The (100) surface plane of Sr2GaSbP in P21/m, No. 11 (13.9 Å thin film) was studied in r²SCAN, where its γ_surf equals 0.4 J/m².
Rh6Al2B (rhodium aluminum boride) in Fm-3m, No. 225 was studied in OFR2, where its density of states within about 0.4 eV of the Fermi energy equals 0.741 states/eV per atom.
Within r2SCAN+D3(BJ)-ATM+SOC, Hf4ZrS5Se5 in Cm, No. 8 is found to have a computed maximum bandgap in the neighbourhood of the Fermi energy of 0.855 eV and a computed ε(lowest unoccupied) − ε(highest occupied) of 0.855 eV.
Within HSE06, the (010) surface plane of HfZr2Rh2NiAl3 in Amm2, No. 38 (6.1 Å thin film) (remark: doubtful: it includes the strain energy of another functional's geometry) is found to have a γ_surf of 2.2 J/m².
Within PBEsol+D3, a two-dimensional crystal of InGa3Se3S in Pm, No. 6 (2 ML) (remark: doubtful) is found to have an electron affinity (EA) of 3.8 eV.
Sr_Ca in cubic monocalcium silicate perovskite in Pm-3m, No. 221 (7.14% Sr doping) was studied in r2SCAN+D3(BJ), where its computed maximum bandgap in the neighbourhood of the Fermi energy equals 4.961 eV and its computed ε(lowest unoccupied) − ε(highest occupied) equals 4.961 eV.
Within PBEsol, neutral V_N (next to 2 Mo and 4 Nb) in NbMoN2 (niobium molybdenum nitride) in Pmma, No. 51 (32-atom simulation cell) is found to have a density of states within about 0.4 eV of the Fermi energy of 0.420 states/eV per atom.
Within PBEsol, neutral V_Ge (5-fold site) in SrMg4Ge3 (strontium magnesium germanide) in P4/mmm, No. 123 (32-atom simulation cell) (remark: doubtful: the average over energy may be far from the value at the Fermi level itself, and can even change the other way) is found to have a density of states within about 0.4 eV of the Fermi energy of 0.226 states/eV per atom.
In5GaNP4As in R3 was studied in r²SCAN, where its hole effective mass (harmonic mean over directions) equals 0.149 m₀ and its ΔE_mix vs. R3 In6NP4As and R3 Ga6NP4As equals -16.93 meV atom⁻¹.
P substituting for S (site 3 of 5) in Mg4Zn4S5Te3 in P3m1 (1 in 15) was studied in r²SCAN, where its energy of substitution equals 2.1 eV.
Within RS-DDH, Rb2SrCdAs2 in P-4m2 is found to have a computed maximum bandgap in the neighbourhood of the Fermi energy of 1.213 eV and a computed ε(lowest unoccupied) − ε(highest occupied) of 1.213 eV.
Within PBEsol, Rb3KZnP2 (rubidium potassium zinc phosphide) in R3m, No. 160 is found to have a transverse sound velocity vt of the polycrystalline aggregate of 1.687 km/s and a ΘD (elastic) of 169.4 K.